First-principles data

## MeOH adsorbed on TiN(111), with a full layer of F in the places of the next N, coverage 1.08 per nm², intact
r²SCAN+rVV10 results
remark: an idealized termination
shortest nonbonded distance from O of the adsorbed species to Ti of the substrate surface: 3.37 angstrom
largest change in carbon-oxygen bond length on adsorption: 0.002 angstrom
largest change in oxygen-hydrogen bond length on adsorption: 0.001 angstrom
largest change in carbon-hydrogen bond length on adsorption: 0.001 angstrom